Calculated properties

1. sublimation reaction 2 ZnBr₂(s) → Zn₂Br₄(g), framework structure, space group I41/acd, 16 formula units per primitive cell: rev-vdW-DF2 (remark: this method missed its lab check on differences between like compounds; this functional's sublimation energies depend on the pseudopotentials) electronic energy change on sublimation (no vibrational terms) 185.4 kJ mol⁻¹, enthalpy of sublimation at 298 K 180.5 kJ mol⁻¹
2. sublimation Ag4(C6H14PSSe)4(s) → Ag4(C6H14PSSe)4(g) (C6H14PSSe has SMILES CC(C)P(=S)([Se-])C(C)C), molecular crystal, space group P21/c, 4 formula units per primitive cell, an ordered model of a disordered crystal: rev-vdW-DF2 (remark: this method missed its lab check on differences between like compounds; this functional's sublimation energies depend on the pseudopotentials) electronic energy change on sublimation (no vibrational terms) 254.4 kJ mol⁻¹, ΔH_subl at 298 K (est., static energy less 2RT) 249.4 kJ mol⁻¹, energy cost of breaking up the lattice into free molecules without geometry relaxation 269.5 kJ mol⁻¹, molecular relaxation energy (gas-phase minimum minus isolated molecule at its crystal geometry) -15.1 kJ mol⁻¹
3. solid Fe(C7H8BO2)(C5H5) (C7H8BO2 has SMILES c1cc[c-](B2OCCO2)c1), molecular crystal, space group P212121, 4 formula units per primitive cell: rev-vdW-DF2 (remark: this method missed its lab check on differences between like compounds; this functional's sublimation energies depend on the pseudopotentials) electronic energy change on sublimation (no vibrational terms) 114.3 kJ mol⁻¹, enthalpy of sublimation at 298 K 108.2 kJ mol⁻¹, energy cost of breaking up the lattice into free molecules without geometry relaxation 117.3 kJ mol⁻¹, molecular relaxation energy (gas-phase minimum minus isolated molecule at its crystal geometry) -3.0 kJ mol⁻¹
4. solid Sc(C5H4SiMe3)3 (C5H4SiMe3 has SMILES C[Si](C)(C)c1cc[cH-]c1), molecular crystal, space group Pbca, 8 formula units per primitive cell, hypothetical packing copied from the Lu analogue: r2SCAN-D4//rev-vdW-DF2 (remark: the same calculation in rev-vdW-DF2 missed its lab check on differences between like compounds) electronic energy change on sublimation (no vibrational terms) 128.4 kJ mol⁻¹, ΔH_subl at 298 K (est., static energy less 2RT) 123.5 kJ mol⁻¹, D4 London dispersion contribution to the sublimation energy (no vibrations) 97.8 kJ mol⁻¹
5. solid Fe(C10H14O2)(CO)3 (C10H14O2 has SMILES CC(=O)OC1=CC(C)(C)CC=C1), molecular crystal, space group P-1, 2 formula units per primitive cell: r2SCAN-D4//rev-vdW-DF2 (remark: the same calculation in rev-vdW-DF2 missed its lab check on differences between like compounds) electronic energy change on sublimation (no vibrational terms) 99.1 kJ mol⁻¹, enthalpy of sublimation at 298 K 93.7 kJ mol⁻¹, D4 London dispersion contribution to the sublimation energy (no vibrations) 60.5 kJ mol⁻¹
6. solid Zr(C9H15N2Si)4 (C9H15N2Si has SMILES Cc1cc[n-]c(=N[Si](C)(C)C)c1), molecular crystal, space group P-1, 4 formula units per primitive cell: r2SCAN+rVV10//rev-vdW-DF2 (remark: the same calculation in rev-vdW-DF2 missed its lab check on differences between like compounds) electronic energy change on sublimation (no vibrational terms) 187.6 kJ mol⁻¹, ΔH_subl at 298 K (est., static energy less 2RT) 182.7 kJ mol⁻¹
7. sublimation Hf2(C8H14NO2)2(OiPr)6(s) → Hf2(C8H14NO2)2(OiPr)6(g) (C8H14NO2 has SMILES COCCN=C(C)C=C(C)[O-]), molecular crystal, space group P-1, 1 formula unit per primitive cell, hypothetical packing copied from the Zr analogue: rev-vdW-DF2 (remark: this method missed its lab check on differences between like compounds; this functional's sublimation energies depend on the pseudopotentials) electronic energy change on sublimation (no vibrational terms) 196.9 kJ mol⁻¹, enthalpy of sublimation at 298 K 194.2 kJ mol⁻¹, energy cost of breaking up the lattice into free molecules without geometry relaxation 221.3 kJ mol⁻¹, molecular relaxation energy (gas-phase minimum minus isolated molecule at its crystal geometry) -24.4 kJ mol⁻¹
8. solid Ti(C11H19N2)3(C4H6N3) (C11H19N2 has SMILES CC(C)(C)c1cc(C(C)(C)C)[n-]n1, C4H6N3 has SMILES Cc1n[n-]c(C)n1), molecular crystal, space group P21/c, 4 formula units per primitive cell, an ordered model of a disordered crystal: rev-vdW-DF2 (remark: this method missed its lab check on differences between like compounds; this functional's sublimation energies depend on the pseudopotentials) electronic energy change on sublimation (no vibrational terms) 188.1 kJ mol⁻¹, ΔH_subl at 298 K (est., static energy less 2RT) 183.2 kJ mol⁻¹, energy cost of breaking up the lattice into free molecules without geometry relaxation 206.0 kJ mol⁻¹, molecular relaxation energy (gas-phase minimum minus isolated molecule at its crystal geometry) -17.9 kJ mol⁻¹